First-principles data

cubic pyrochlore cadmium pyroniobate
functional: r²SCAN
shortest Nb–O bond length: 1.97 Å
shortest Cd–O bond length: 2.25 Å

rhombohedral CsGaAl2Cl8 (R-3)
functional: r²SCAN+rVV10
electric field gradient (EFG) V_zz at cesium nuclei: -2.76 ×10²¹ V/m²
η_Q(Cs): 0.00
magnitude of C_Q(Cs): 0.229 MHz
highest Cs NQR frequency: 0.049 MHz
electric field gradient (EFG) V_zz at gallium nuclei: -0.048 ×10²¹ V/m²
η_Q(Ga): 0.00

ScMg2Au (Cmcm)
functional: r²SCAN
modulus of rigidity (G): 18.7 GPa
E-modulus: 51.4 GPa
Poisson ratio (ν): 0.38
calculated density: 5.77 g/cm3
bulk modulus: 68.1 GPa
universal anisotropy index A^U: 23

RbCdInBr6 (P312)
functional: r²SCAN+rVV10
energy spacing of the two uppermost valence bands: 0.00 eV